First-principles data

1. Br1 La4 P3 (space group R-3m, No. 166): r²SCAN rigidity modulus 37 GPa, tensile modulus 92 GPa
2. Ba1 La2 O2 (space group I4/mmm, No. 139): PBEsol rigidity modulus 14 GPa, tensile modulus 34 GPa
3. Ag2 Mg2 O6 Te1 (space group C2/m, No. 12): r²SCAN+rVV10 rigidity modulus 30 GPa, tensile modulus 80 GPa
4. Be1 Cd1 S2 (space group Pna2_1, No. 33): PBEsol rigidity modulus 34 GPa, tensile modulus 88 GPa
5. GdCo3ZnB (space group P6/mmm): r²SCAN rigidity modulus 57 GPa, tensile modulus 150 GPa
6. orthoenstatite-type MgGeO3: LDA rigidity modulus 63 GPa, tensile modulus 163 GPa
7. Al1 Ni8 Si2 (space group Immm, No. 71): r²SCAN rigidity modulus 87 GPa, tensile modulus 228 GPa
8. Ta4MoC4 (space group P3m1): r²SCAN rigidity modulus 172 GPa, tensile modulus 436 GPa
9. Au2 Si2 Sm1 (space group I4/mmm, No. 139): r²SCAN rigidity modulus 54 GPa, tensile modulus 143 GPa
10. Hf4 Se1 (space group I-42d, No. 122): r²SCAN rigidity modulus 54 GPa, tensile modulus 141 GPa
11. ZnCrF5 (space group C2/c): r²SCAN+U rigidity modulus 35 GPa, tensile modulus 88 GPa
12. D019 Fe3Sn (space group P63/mmc): r²SCAN rigidity modulus 51 GPa, tensile modulus 134 GPa
13. NaSr2Au4 (space group R-3m): r²SCAN rigidity modulus 17 GPa, tensile modulus 46 GPa
14. rock-salt LuBi (space group Fm-3m, No. 225): r²SCAN+rVV10 rigidity modulus 41 GPa, tensile modulus 101 GPa
15. Sn3 Te4 (space group R-3m, No. 166): r²SCAN+rVV10 rigidity modulus 10 GPa, tensile modulus 28 GPa
16. Mg11 Mn2 O13 (space group Immm, No. 71): r²SCAN+U rigidity modulus 120 GPa, tensile modulus 290 GPa
17. O24 P6 Ra10 S1 (space group P-3, No. 147): r²SCAN rigidity modulus 26 GPa, tensile modulus 68 GPa
18. S1 Sn1 (space group Cmcm, No. 63): r²SCAN+rVV10 rigidity modulus 12 GPa, tensile modulus 30 GPa [observed: S1 Sn1 (Pnma): shear modulus 14.5 GPa (ultrasonic pulse echo), Young's modulus 39.6 GPa (ultrasonic pulse echo)]
19. Cr1 O4 Zn1 (space group Cmcm, No. 63): r²SCAN rigidity modulus 43 GPa, tensile modulus 109 GPa
20. Li3ZnNb4O12 (space group P1): r²SCAN rigidity modulus 85 GPa, tensile modulus 215 GPa
21. As1 Co1 O6 Pt1 (space group P312, No. 149): r²SCAN+U rigidity modulus 147 GPa, tensile modulus 370 GPa
22. Cu1 Ni7 (space group Fm-3m, No. 225): r²SCAN rigidity modulus 95 GPa, tensile modulus 249 GPa
23. Cl2 Cu2 O6 Se2 Sr1 (space group P2_1, No. 4): r²SCAN+U rigidity modulus 24 GPa, tensile modulus 62 GPa
24. Na1 Nb1 O6 Sr3 (space group R-3c, No. 167): r²SCAN+rVV10 rigidity modulus 59 GPa, tensile modulus 149 GPa